First-principles data

r2SCAN run on Ca2In4Sn3 in C2/m finished: per-atom electron population of the occupied Sn(5p) states = 2.7, mean energy of the filled tin 5p states measured from the Fermi level = -2.44 eV
r2SCAN run on FeNi4Pt7 in P-1 finished: per-atom electron population of the occupied Fe(3d) states = 6.4, mean energy of the filled iron 3d states measured from the Fermi level = -3.84 eV, per-atom electron population of the occupied Ni(3d) states = 8.7, mean energy of the filled nickel 3d states measured from the Fermi level = -2.07 eV, per-atom electron population of the occupied Pt(5d) states = 9.0, mean energy of the filled platinum 5d states measured from the Fermi level = -3.71 eV
r2SCAN run on Sr2Cu4BiSb3 in P-4m2 finished: per-atom electron population of the occupied Cu(3d) states = 9.8, mean energy of the filled copper 3d states measured from the Fermi level = -3.09 eV, per-atom electron population of the occupied Bi(6s) states = 1.9, mean energy of the filled bismuth 6s states measured from the Fermi level = -11.24 eV, per-atom electron population of the occupied Bi(6p) states = 3.7, mean energy of the filled bismuth 6p states measured from the Fermi level = -3.39 eV
r2SCAN+rVV10 run on (NH4)2TeBr6 in Fm-3m finished: per-atom electron population of the occupied N(2p) states = 4.2, centroid of the occupied N 2p PDOS (E_VBM = 0) = -8.94 eV, per-atom electron population of the occupied H(1s) states = 0.4, centroid of the occupied H 1s PDOS (E_VBM = 0) = -8.94 eV, per-atom electron population of the occupied Te(5s) states = 2.0, centroid of the occupied Te 5s PDOS (E_VBM = 0) = -10.95 eV
r2SCAN run on La3Zn8Al3 in Immm finished: per-atom electron population of the occupied Al(3p) states = 2.7, mean energy of the filled aluminum 3p states measured from the Fermi level = -2.87 eV
r2SCAN run on Cu3PO4 in P-43m finished: per-atom electron population of the occupied Cu(3d) states = 9.8, mean energy of the filled copper 3d states measured from the Fermi level = -1.27 eV, per-atom electron population of the occupied P(3p) states = 1.1, mean energy of the filled phosphorus 3p states measured from the Fermi level = -8.81 eV, per-atom electron population of the occupied O(2p) states = 5.1, mean energy of the filled oxygen 2p states measured from the Fermi level = -6.77 eV
r2SCAN+U+rVV10 run on Al2VBr8 in C2/c finished: per-atom electron population of the occupied Al(3p) states = 1.6, per-atom electron population of the occupied V(3d) states = 3.7, centroid of the occupied V 3d PDOS (E_VBM = 0) = -0.70 eV, per-atom electron population of the occupied Br(4p) states = 5.4, centroid of the occupied Br 4p PDOS (E_VBM = 0) = -2.65 eV
r2SCAN run on Zn5Ga2 in Ibam finished: per-atom electron population of the occupied Zn(3d) states = 10, mean energy of the filled zinc 3d states measured from the Fermi level = -7.78 eV, per-atom electron population of the occupied Ga(4s) states = 1.5, mean energy of the filled gallium 4s states measured from the Fermi level = -5.81 eV, per-atom electron population of the occupied Ga(4p) states = 2.7, mean energy of the filled gallium 4p states measured from the Fermi level = -4.05 eV
r2SCAN run on Pt3Au2Ga8 in Cmmm finished: per-atom electron population of the occupied Pt(5d) states = 9.0, mean energy of the filled platinum 5d states measured from the Fermi level = -4.13 eV, per-atom electron population of the occupied Au(5d) states = 9.5, mean energy of the filled gold 5d states measured from the Fermi level = -5.85 eV, per-atom electron population of the occupied Ga(4s) states = 1.2, mean energy of the filled gallium 4s states measured from the Fermi level = -6.82 eV
r2SCAN+rVV10 run on ordered Ba3Sb1.5As0.5 in P21/c finished: per-atom electron population of the occupied As(4s) states = 1.8, centroid of the occupied As 4s PDOS (E_VBM = 0) = -8.67 eV, per-atom electron population of the occupied As(4p) states = 5.0, centroid of the occupied As 4p PDOS (E_VBM = 0) = -0.76 eV
r2SCAN run on Sc4FeSb in C2/c finished: per-atom electron population of the occupied Sb(5p) states = 4.1, mean energy of the filled antimony 5p states measured from the Fermi level = -3.34 eV
r2SCAN run on Pd5AgGe2 in Immm finished: per-atom electron population of the occupied Ge(4p) states = 2.6, mean energy of the filled germanium 4p states measured from the Fermi level = -4.39 eV
r2SCAN+U run on InMoO4 in Cmmm finished: per-atom electron population of the occupied In(5s) states = 0.5, centroid of the occupied In 5s PDOS (E_VBM = 0) = -6.05 eV, per-atom electron population of the occupied In(5p) states = 0.6, centroid of the occupied In 5p PDOS (E_VBM = 0) = -4.59 eV, per-atom electron population of the occupied Mo(4d) states = 3.4, centroid of the occupied Mo 4d PDOS (E_VBM = 0) = -4.30 eV
r2SCAN+rVV10 run on Hg3Se2Br2 in C2/m finished: per-atom electron population of the occupied Hg(5d) states = 9.9, centroid of the occupied Hg 5d PDOS (E_VBM = 0) = -6.02 eV, per-atom electron population of the occupied Se(4p) states = 4.6, centroid of the occupied Se 4p PDOS (E_VBM = 0) = -2.36 eV, per-atom electron population of the occupied Br(4p) states = 5.7, centroid of the occupied Br 4p PDOS (E_VBM = 0) = -1.42 eV
r2SCAN run on HfNi12Al3 in P4/mmm finished: per-atom electron population of the occupied Hf(5d) states = 3.3, mean energy of the filled hafnium 5d states measured from the Fermi level = -3.25 eV, per-atom electron population of the occupied Ni(3d) states = 8.9, mean energy of the filled nickel 3d states measured from the Fermi level = -2.05 eV, per-atom electron population of the occupied Al(3p) states = 2.4, mean energy of the filled aluminum 3p states measured from the Fermi level = -4.33 eV
r2SCAN run on Ag3PtCl2F6 in C2/m finished: per-atom electron population of the occupied Ag(4d) states = 9.7, mean energy of the filled silver 4d states measured from the Fermi level = -2.05 eV, per-atom electron population of the occupied Pt(5d) states = 7.4, mean energy of the filled platinum 5d states measured from the Fermi level = -3.96 eV, per-atom electron population of the occupied Cl(3p) states = 5.5, mean energy of the filled chlorine 3p states measured from the Fermi level = -2.92 eV
r2SCAN+U run on BaSn2VF8 in P-1 finished: per-atom electron population of the occupied Ba(5p) states = 5.9, centroid of the occupied Ba 5p PDOS (E_VBM = 0) = -13.25 eV, per-atom electron population of the occupied Sn(5s) states = 1.6, centroid of the occupied Sn 5s PDOS (E_VBM = 0) = -5.56 eV, per-atom electron population of the occupied Sn(5p) states = 1.0, centroid of the occupied Sn 5p PDOS (E_VBM = 0) = -5.64 eV
r2SCAN run on VGa12Al6 in R-3 finished: per-atom electron population of the occupied Al(3p) states = 2.0, mean energy of the filled aluminum 3p states measured from the Fermi level = -4.33 eV
r2SCAN run on BaFeRuAs2 in I-4m2 finished: per-atom electron population of the occupied As(4s) states = 1.7, mean energy of the filled arsenic 4s states measured from the Fermi level = -11.64 eV, per-atom electron population of the occupied As(4p) states = 4.0, mean energy of the filled arsenic 4p states measured from the Fermi level = -3.81 eV
r2SCAN+rVV10 run on K2Ba2USe6 in C2/m finished: per-atom electron population of the occupied K(3p) states = 6.0, centroid of the occupied K 3p PDOS (E_VBM = 0) = -13.26 eV, per-atom electron population of the occupied Ba(5p) states = 6.0, centroid of the occupied Ba 5p PDOS (E_VBM = 0) = -12.21 eV, per-atom electron population of the occupied U(6d) states = 2.9, per-atom electron population of the occupied U(5f) states = 2.8
r2SCAN+rVV10 run on Ba4BiBr3 in Cmmm finished: per-atom electron population of the occupied Ba(5p) states = 5.9, mean energy of the filled barium 5p states measured from the Fermi level = -15.06 eV, per-atom electron population of the occupied Bi(6s) states = 1.8, mean energy of the filled bismuth 6s states measured from the Fermi level = -10.57 eV, per-atom electron population of the occupied Bi(6p) states = 4.9, mean energy of the filled bismuth 6p states measured from the Fermi level = -2.13 eV
r2SCAN+rVV10 run on Ba2AuBi3 in Pmm2 finished: per-atom electron population of the occupied Bi(6p) states = 3.9, mean energy of the filled bismuth 6p states measured from the Fermi level = -2.41 eV
r2SCAN+rVV10 run on Ba3ScBi3 in Cmce finished: per-atom electron population of the occupied Ba(5p) states = 6.0, centroid of the occupied Ba 5p PDOS (E_VBM = 0) = -13.63 eV, per-atom electron population of the occupied Sc(3d) states = 1.8, centroid of the occupied Sc 3d PDOS (E_VBM = 0) = -1.19 eV, per-atom electron population of the occupied Bi(6s) states = 1.8, centroid of the occupied Bi 6s PDOS (E_VBM = 0) = -9.70 eV
r2SCAN+rVV10 run on LiTlCeBr6 in P-31c finished: per-atom electron population of the occupied Tl(6s) states = 1.9, centroid of the occupied Tl 6s PDOS (E_VBM = 0) = -3.37 eV, per-atom electron population of the occupied Tl(6p) states = 0.8, per-atom electron population of the occupied Ce(5d) states = 2.0, per-atom electron population of the occupied Ce(4f) states = 1.0, centroid of the occupied Ce 4f PDOS (E_VBM = 0) = -1.30 eV